Calculated properties

Co3 O12 Pd4 Sr1 in Im-3 by r²SCAN+U → nearest-neighbour Co–O distance 1.89 Å, nearest-neighbour Pd–O distance 2.04 Å, nearest-neighbour Sr–O distance 2.72 Å
Sc6 Te2 V1 in P-62m by DFT-r2SCAN → nearest-neighbour Sc–V distance 2.71 Å, nearest-neighbour Sc–Te distance 3.01 Å
C14H17ClN2OS2 in P-1 by r²SCAN+rVV10 → nearest-neighbour H–N distance 1.02 Å, nearest-neighbour C–H distance 1.08 Å, nearest-neighbour C–O distance 1.22 Å, nearest-neighbour C–N distance 1.33 Å, smallest carbon–carbon separation d_min 1.38 Å, nearest-neighbour C–S distance 1.68 Å
C3 N3 O1 Sc8 in R-3m by DFT-r2SCAN → nearest-neighbour Sc–O distance 2.25 Å, nearest-neighbour Sc–N distance 2.27 Å, nearest-neighbour Sc–C distance 2.29 Å
Au1 Mg1 Pd1 Y1 in F-43m by DFT-r2SCAN → nearest-neighbour Mg–Pd distance 2.95 Å, nearest-neighbour Y–Au distance 2.95 Å, nearest-neighbour Y–Pd distance 2.95 Å
C4H8AsOPS2 in P-1 by r²SCAN+rVV10 → nearest-neighbour C–H distance 1.09 Å, nearest-neighbour P–O distance 1.50 Å, nearest-neighbour C–S distance 1.83 Å, nearest-neighbour As–S distance 2.25 Å
Cu1 Ga7 Sr2 in P-4m2 by DFT-r2SCAN → nearest-neighbour Cu–Ga distance 2.55 Å, smallest gallium–gallium separation d_min 2.55 Å, nearest-neighbour Sr–Ga distance 3.31 Å
Ag2 Hf1 Sc1 Sn2 in P3m1 by DFT-r2SCAN → nearest-neighbour Ag–Sn distance 2.72 Å, nearest-neighbour Hf–Ag distance 2.95 Å, nearest-neighbour Sc–Ag distance 2.97 Å
C1 Fe2 Si2 Th2 in C2/m by DFT-r2SCAN → nearest-neighbour Fe–C distance 1.83 Å, nearest-neighbour Fe–Si distance 2.35 Å, nearest-neighbour Th–C distance 2.68 Å
Al3 La2 Pt4 in Cmce by DFT-r2SCAN → nearest-neighbour Pt–Al distance 2.58 Å, nearest-neighbour La–Pt distance 3.01 Å
Ga3 Pd5 in Cmmm by DFT-r2SCAN → nearest-neighbour Pd–Ga distance 2.50 Å
Ti6FeSb2 in P-62m by DFT-r2SCAN → nearest-neighbour Ti–Fe distance 2.44 Å, nearest-neighbour Ti–Sb distance 2.82 Å